DFT results

compound; symmetry; method; remark; magnetic moment [μB per atom]
hexagonal BaPdCu; P-6m2; LDA; -; 0.00
orthorhombic BaRu3O6; Cmcm; r2SCAN; the magnetic order is undecided; 0.00
tetragonal K2Cu4O3; I-4m2; HSEsol; -; 0.00
tetragonal PaC2 (protactinium dicarbide); I4/mmm; r2SCAN; -; 0.00
marcasite-type ruthenium ditelluride; Pnnm; r2SCAN+rVV10; -; 0.00
Cs6O; I4/mmm; r2SCAN; the magnetic order is undecided; 0.07
trigonal Li2InGa2Ge2P; P3m1; vdW-DF3-opt2; -; 0.00
rhombohedral MgTc(BO3)2; R-3; r2SCANh; the magnetic order is undecided; 0.00